At the derived from our DFT code (r2SCAN) and from the RPA on formation and cohesion (on r2SCAN's orbitals) level, orthorhombic Hf4C3O (Cmmm) shows an absolute deviation of the functional's formation energy E_f from the RPA value of 0.023 eV per atom.
At the derived from VASP (r2SCAN) and from the RPA on formation and cohesion (on r2SCAN's orbitals) level, hexagonal Cu2Ta (P6/mmm) shows an absolute deviation of the functional's formation energy E_f from the RPA value of 0.011 eV per atom.